When the etch step (*O)3Si(OH) + HF(g) → (*O)2SiF(OH) + *OH (HF breaking the Si-O back bond) on α-cristobalite SiO2(101) with a single-silanol density of 4.9 × 10^14 cm⁻² (1.63 nm² surface cell) is calculated with r²SCAN+rVV10 (remark: not checked against measurements), the pre-reaction adsorption energy, negative for a bound state is -0.72 eV, the ΔE from the separated reactants to the product is 0.06 eV and the best-site reaction energy, ΔEr, with the separated reactants as the zero of energy is -0.47 eV. We ran RPBE//r²SCAN+rVV10 on the etch step (*Si)2Ge(OH)2 + H2O(g) → (*Si)Ge(OH)3 + *SiH (H2O breaking the Ge-Si back bond; once the site has reacted with 1 H2O) on Si0.5Ge0.5(100)-(2×1):H (one H per dimer atom) (cleavage of the 2.41 Å bond of the Ge initially coordinated by O at 1.79 and 1.80 Å and Si at 2.40 and 2.41 Å, cell area 1.22 nm²) (remark: not checked against measurements; one random arrangement of the alloy) and found that its pre-reaction adsorption energy (negative = favorable) is -0.20 eV and its reaction energy ΔEr (product relative to isolated reactants) is 0.41 eV. We ran RPBE//r²SCAN+rVV10 on the reaction H2(g) + Cl* → H* + HCl(g) (exchange with a surface group; the two bonds swap partners) at a surface Ge atom on chlorine-covered germanium (110) surface (1.36 nm² surface cell) (remark: not checked against measurements; includes the strain of a crowded layer) and found that its adsorption energy prior to reaction, negative for binding is -0.03 eV, its energy of reaction between isolated reactants and isolated products is -0.25 eV, its reaction energy from separated reactants to adsorbed products, before desorption is -0.18 eV and its desorption energy E_des (gaseous product) is -0.07 eV. We ran HSE06-D3(BJ)//r²SCAN+rVV10 on the ligand transfer F* + AlCl(CH3)2 → Cl* + AlF(CH3)2, which hands Cl to a top Al atom (originally bonded to 3 O and 3 F) on fluorinated α-Al2O3(0001), with 15.3 F per nm² (1.37 nm² cell) (remark: not checked against measurements) and found that its pre-reaction adsorption energy, negative for a bound state is -0.51 eV and its ΔEr between separated reactants and separated products, surface in its lowest-lying structure found is 0.81 eV. When the reaction SiHCl3(g) → SiCl3* + H* (dissociative adsorption) at two neighbouring atoms of a step's edge (bare Si and bare Si) on stepped (000-1) surface of 4H-SiC (bilayer step height), all other surface sites capped by H (2.62 nm² surface cell) is calculated with HSE06-D3(BJ)//r²SCAN+rVV10 (remark: not checked against measurements; a structure isn't fully relaxed; its electronic state is in doubt), the adsorption energy prior to reaction, negative for binding is -0.60 eV and the ΔE_rxn from the separated reactants to the product is -3.49 eV. We ran rev-vdW-DF2//r²SCAN+rVV10 on the reaction Si-H* + Si(nPr)(OMe)3 → Si-Si(nPr)(OMe)2* + MeOH (ligand exchange on a hydrogen-ended surface) on Si(100)-(2×1):H, one H per surface dimer atom (1.18 nm² surface cell) (remark: not checked against measurements) and found that its adsorption energy prior to reaction, negative for binding is -0.50 eV, its energy of reaction between isolated reactants and isolated products is 0.50 eV, its reaction energy from separated reactants to adsorbed products, before desorption is 0.20 eV and its desorption energy E_des (gaseous product) is 0.30 eV. We ran rev-vdW-DF2//r²SCAN+rVV10 on the reaction N-H* + Hf(OtBu)4 → N-Hf(OtBu)3* + tBuOH (first ligand exchange) on β-Si3N4(0001), surface coverage 6.0 NH2 nm⁻² and 6.0 NH nm⁻² (1.50 nm² surface cell) (remark: not checked against measurements) and found that its adsorption energy prior to reaction, negative for binding is -0.77 eV, its energy of reaction between isolated reactants and isolated products is 0.05 eV, its overall reaction energy at the best site found, separated reactants to separated products is 0.05 eV, its reaction energy from separated reactants to adsorbed products, before desorption is -0.16 eV and its desorption energy E_des (gaseous product) is 0.21 eV. When the reaction MoO2Cl2 → MoO2Cl* + Cl* (dissociative adsorption) on bare Ni(111) facet (0.83 nm² surface cell) is calculated with rev-vdW-DF2//r²SCAN+rVV10 (remark: not checked against measurements; a more strongly bound state lies off this path), the adsorption energy prior to reaction, negative for binding is -1.61 eV.